crystal & symmetry & theory & volume [Å³ per atom] \\
\hline
Lu2Cu4O5 & P21/m & r²SCAN & 14 \\